## regular Si–O bond near the interface between amorphous InGaZnO4 and amorphous SiO2 on top of it, 0.1 Å into the amorphous InGaZnO4 from interface 2, total charge 0, reaction: Si-O + HF → Si-F + H-O
RPBE results
remark: one path at one site in one model; may include a change elsewhere in the stack; not checked against measurements
forward barrier: 1.24 eV
reverse barrier: 1.03 eV
reaction energy (final less initial state): 0.21 eV

## O vacancy near the amorphous HfO2/amorphous InGa3Zn2O8 interface, 6.3 Å into the amorphous InGa3Zn2O8 from interface 2, total charge +1, reaction: H in the O vacancy → the vacancy + H on a nearby anion
HSE06 results
remark: one path at one site in one model; not checked against measurements
forward barrier: 1.31 eV
reverse barrier: 2.01 eV
reaction energy (final less initial state): -0.70 eV

## regular Al-O bond near the interface of Al2O3 on GaN(0001), 1.6 Å into the amorphous Al2O3 from interface 1, the Ga face, (0001), of GaN against Al2O3, total charge 0, reaction: Al-O + H2O → Al-OH + H-O
HISS results
remark: one path at one site in one model; the bonds that change differ from those named; more than one step, with one saddle converged; not checked against measurements
forward barrier: 1.04 eV
reverse barrier: 0.54 eV

## Si2N• dangling-bond center near the nitrided SiO2/Si(110) interface, 0.3 Å into the amorphous SiO2 from interface 2, total charge +1, reaction: among the atoms of N-H + H on an anion, a step that breaks Si-Si, Si-H, Si-H and N-H and forms Si-N, Si-Si and H-H
r2SCAN results
remark: one path at one site in one model; a more direct path may be much lower; more than one step, with one saddle converged; a lower spin state wasn't relaxed; not checked against measurements
forward barrier: 1.59 eV
reverse barrier: 1.41 eV

## an As dangling bond (backed by one Al, one Ga and one In) near the interface of Al2O3 on As-terminated In0.5Ga0.5As(001), 1.0 Å into the In0.5Ga0.5As from interface 2, the lower As-terminated (001) face of In0.5Ga0.5As against Al2O3, total charge 0, reaction: As-H → bare As + H in a nearby bond
RPBE results
remark: one path at one site in one model; the bonds that change differ from those named; not checked against measurements
forward barrier: 1.30 eV

## O vacancy near the amorphous HfO2/amorphous InGaZn4O7 interface, 6.6 Å into the amorphous InGaZn4O7 from interface 2, total charge 0, reaction: the O vacancy + H2 → 2 H on its cations
HSE06 results
remark: one path at one site in one model; not checked against measurements
forward barrier: 0.85 eV
reverse barrier: 1.41 eV
reaction energy (final less initial state): -0.56 eV

## SiO2 on Si0.75Ge0.25(110) coherently strained to Si, Si dangling bond (backed by three Si, a centre of the Pb family) near the interface, 0.9 Å into the Si0.75Ge0.25 from interface 1, total charge 0, reaction: Si• + H2 → Si-H + H
r2SCAN+rVV10 results
remark: one path at one site in one model; the released atom ends up bonded, not free; the reactants have a lower arrangement; the same calculation in HSE06 missed its lab check
forward barrier: 0.82 eV

## a Si dangling bond (backed by two Ge and one O) near the interface of HfO2/SiO2 on Si0.75Ge0.25(001) strained to Si, 0.4 Å into the Si0.75Ge0.25 from interface 4, the lower (001) face of Si0.75Ge0.25 against SiO2, total charge 0, reaction: Si-H + H2O → Si-OH + H2
r2SCAN results
remark: one path at one site in one model; not checked against measurements
forward barrier: 2.42 eV